Computed values

Task: estimate the r2SCAN + spin-orbit coupling result for Sb3AsTe6 (#11) (remark: The undoped crystal's own electrons and holes change the coefficient by 10 μV/K or more up to 10¹⁹ per cm³ at 300 K, up to 10²⁰ at 600 K and up to 10²⁰ at 900 K, and the second set's often at heavier doping and lower temperature too. Those values, of which some even have their sign reversed, hang on the gap, and on giving electrons and holes the same relaxation time. r2SCAN usually makes a gap too narrow. HSE06 gives these bands a gap of 0.28 eV).
Answer: σ/τ (no doping, third principal direction, T = 300 K) 0.12 ×10¹⁸ per Ω m s, σ/τ (no doping, third principal direction, T = 600 K) 0.61 ×10¹⁸ per Ω m s and σ/τ (no doping, third principal direction, T = 900 K) 1.4 ×10¹⁸ per Ω m s

Task: estimate the r2SCAN result for B1 LiH (temp. 300 K).
Answer: 50% quantile of the κ_L-weighted phonon frequency distribution for a 100 nm grain size 242 cm⁻¹ and 90% quantile of the κ_L-weighted phonon frequency distribution for a 100 nm grain size 374 cm⁻¹

Q: What does r2SCAN+rVV10 give for NbCu3Te2Se2 (#35) (temp. 600 K)?
A: The κ_ph ∥ a is 2.6 W/mK, the lattice thermal conductivity along the b axis is 2.5 W/mK and the LTC along the c-axis is 2.4 W/mK.

Q: What does r2SCAN and r2SCAN+rVV10 give for NdKSiS4 (#4)?
A: The high-frequency dielectric constant ε_∞ is 4.40, the ionic dielectric constant is 4.92, the index of refraction is 2.10, the birefringence Δn is 0.258, the optical reflectivity at photon energies below E_g is 0.126 and the electronic polarizability volume is 22.2 Å³ per formula unit.

Q: What does r2SCAN + spin-orbit coupling give for hole transport in Ni2SrS4 (#11) (remark: The undoped crystal's own electrons and holes change the coefficient by 10 μV/K or more up to 10¹⁹ per cm³ at 600 K and up to 10²⁰ at 900 K, and the second set's often at heavier doping and lower temperature too. Those values, of which some even have their sign reversed, hang on the gap, and on giving electrons and holes the same relaxation time. r2SCAN usually makes a gap too narrow)?
A: The maximum power factor divided by relaxation time at room temperature is 12 ×10¹⁰ W/(m K² s), the maximum power factor divided by relaxation time at 600 K is 15 ×10¹⁰ W/(m K² s) and the maximum power factor divided by relaxation time at 900 K is 16 ×10¹⁰ W/(m K² s).

Q: What does r2SCAN + spin-orbit coupling give for holes in CaHI (P4/nmm)?
A: The thermopower S with 1e+18 carriers/cm³ at room temperature is 487 μV K⁻¹, the thermopower S with 1e+19 carriers/cm³ at room temperature is 292 μV K⁻¹, the thermopower S with 1e+20 carriers/cm³ at room temperature is 124 μV K⁻¹ and the thermopower S with 1e+21 carriers/cm³ at room temperature is 40 μV K⁻¹.

Q: What does r2SCAN give for AlSiCN (#156)?
A: The frequency of the most intense IR-active phonon is 801 cm⁻¹, the I_IR of the strongest band is 2204 km/mol, the sum of infrared (IR) band intensities is 5041 km/mol and the highest polar longitudinal optical phonon frequency is 981 cm⁻¹.

Task: estimate the r2SCAN result for Hf3GaC2 (P63/mmc).
Answer: total DOS at the Fermi energy calculated with SOC 0.20 per eV per atom